Simulation summary

Task: estimate the optB88-vdW//rev-vdW-DF2 result for *MoCl₅ → *MoCl₄ + *Cl on CO*-precovered Mo(321), 7.2 CO* nm⁻² (A = 1.11 nm²) (remark: the same calculation in rev-vdW-DF2 missed its lab check on clean surfaces' barriers; the layer rearranges into a higher form than its reference, and a lower one may exist; it may split as it lands).
Answer: reaction barrier measured from the adsorbed reactant 0.16 eV

Task: estimate the RPBE//rev-vdW-DF2 result for the reaction Al(CH3CH(CH2)CH3)(iPr-amd)* → Al(iPr-amd)* + CH3CH(CH2)CH3* on Al-terminated Ni2Al3(10-11) (iPr-amd: N,N'-diisopropylacetamidinate) (remark: a much lower path may exist).
Answer: reaction barrier measured from the adsorbed reactant 0.58 eV

Task: estimate the r2SCAN+rVV10//rev-vdW-DF2 result for the reaction Rh(CO)2* → Rh(CO)* + CO* on Al/Rh-terminated RhAl(110) precovered with 11.9 Al per nm² (1.01 nm² cell) (remark: the same calculation in rev-vdW-DF2 missed its lab check on clean surfaces' barriers; the barrier may be too high, as the path starts above the reactants' lowest state).
Answer: reaction barrier measured from the adsorbed reactant 0.52 eV and ΔETS relative to the clean surface (gas-phase reference for both) -0.16 eV

Q: What does rev-vdW-DF2 give for the surface reaction Rh(acac)(CO)(ads) → Rh(CO)(ads) + acac(ads) on Rh(100) (acac: acetylacetonate) (remark: this method missed its lab check)?
A: The reaction barrier measured from the adsorbed reactant is 0.82 eV.

Task: estimate the r2SCAN+rVV10//rev-vdW-DF2 result for the reaction Si2Cl6* → 2 SiCl3* on Si-terminated tetragonal MoSi2(112) precovered with 2.4 (CH3)3CN per nm² (A = 1.65 nm²) (remark: the same calculation in rev-vdW-DF2 missed its lab check on clean surfaces' barriers; only an estimate, as no saddle converged).
Answer: reaction barrier measured from the adsorbed reactant 1.98 eV and apparent activation energy relative to the gas-phase reactant 1.44 eV

Task: estimate the RPBE//rev-vdW-DF2 result for the reaction SiH3Cl* → SiH3* + Cl* on Si-terminated Mo3Si(110) precovered with 3.0 CO per nm² (1.35 nm² cell).
Answer: reaction barrier measured from the adsorbed reactant 0.32 eV, reverse activation energy relative to the separately adsorbed products 0.21 eV, apparent activation energy relative to the gas-phase reactant -0.46 eV and ΔETS relative to the clean surface (gas-phase reference for both) 0.15 eV

Q: What does RPBE//rev-vdW-DF2 give for the dissociation of adsorbed W(CH₃)₆ into adsorbed W(CH₂)(CH₃)₅ and H on Cl-covered, Si-terminated tetragonal WSi₂(112) (6.4 Cl nm⁻²) (A = 1.24 nm²) (remark: the surface itself rearranges; an adsorbed state may be short-lived; only a state on top of the layer, and a chemisorbed one may have been missed; the layer has a lower arrangement that the search missed; the layer rearranges into a higher form than its reference, and a lower one may exist; may include a further rebuilding of the surface; only an estimate, as no saddle converged; the reactant is unbound in this method, so this means little)?
A: The reaction barrier measured from the adsorbed reactant is 2.26 eV.

Q: What does optB88-vdW//rev-vdW-DF2 give for the reaction Al(hfac)I* → Al(hfac)* + I* on Al/Cu-terminated η2-CuAl(001) (axes b < c < a) (hfac: hexafluoroacetylacetonate) (remark: the same calculation in rev-vdW-DF2 missed its lab check)?
A: The reaction barrier measured from the adsorbed reactant is 0.44 eV.

Task: estimate the optB88-vdW//rev-vdW-DF2 result for the reaction CoCp(CO)2* → Co(cyclo[CCHCHCHCH])(CO)2* + H* on Si-terminated CoSi2(111) precovered with 8.1 Cl per nm² (A = 1.49 nm²) (remark: the same calculation in rev-vdW-DF2 missed its lab check on clean surfaces' barriers; the surface itself rearranges; the layer rearranges into a higher form than its reference, and a lower one may exist).
Answer: reaction barrier measured from the adsorbed reactant 2.49 eV and apparent activation energy relative to the gas-phase reactant 1.86 eV

Task: estimate the RPBE//rev-vdW-DF2 result for the reaction CH3CHCH* → CH3CCH* + H* on Si-terminated Mo5Si3(110).
Answer: reaction barrier measured from the adsorbed reactant 0.81 eV

Task: estimate the rev-vdW-DF2 result for the reaction TiCpCl3* → Ti(cyclo[CCHCHCHCH])Cl3* + H* on Si-terminated C49-TiSi2(021) (axes a < c < b) (remark: this method missed its lab check; an adsorbed state has a lower form, perhaps behind a barrier; further bonds break past the saddle).
Answer: reaction barrier measured from the adsorbed reactant 0.85 eV

Q: What does optB88-vdW//rev-vdW-DF2 give for the reaction Ru(Me-amd)2(CO)2* → Ru(Me-amd)(CO)2* + Me-amd* on Ru(10-15) precovered with 5.9 Al per nm² (1.69 nm² cell, Me-amd: N,N'-dimethylacetamidinate) (remark: the same calculation in rev-vdW-DF2 missed its lab check on clean surfaces' barriers; DFT didn't follow the whole path)?
A: The reaction barrier measured from the adsorbed reactant is 0.04 eV and the apparent activation energy relative to the gas-phase reactant is -4.21 eV.

Task: estimate the rev-vdW-DF2 result for the reaction SiIOCH(CH₂N(CH₃)₂)(CH₃)* → SiOCH(CH₂N(CH₃)₂)(CH₃)* + I* on Ni/Si-terminated NiSi(010) (axes b < a < c) (remark: this method missed its lab check).
Answer: reaction barrier measured from the adsorbed reactant 0.23 eV

Task: estimate the optB88-vdW//rev-vdW-DF2 result for the reaction Zn(Me-amd)(C₂H₅)* → Zn(Me-amd)* + C₂H₅* on Ni(111) (Me-amd: N,N'-dimethylacetamidinate) (remark: the same calculation in rev-vdW-DF2 missed its lab check; only an estimate, as no saddle converged).
Answer: reaction barrier measured from the adsorbed reactant 0.51 eV and apparent activation energy relative to the gas-phase reactant -2.09 eV

Q: What does RPBE//rev-vdW-DF2 give for the reaction C2H5* → C2H4* + H* on Al-terminated D023-ZrAl3(110)?
A: The reaction barrier measured from the adsorbed reactant is 1.35 eV.

Q: What does rev-vdW-DF2 give for the reaction PtF6* → PtF5* + F* on Si-terminated PtSi(011) (axes b < a < c) precovered with 2.5 H per nm² (1.58 nm² cell) (remark: this method missed its lab check on clean surfaces' barriers; it may split as it lands; further bonds break past the saddle)?
A: The reaction barrier measured from the adsorbed reactant is 0.07 eV.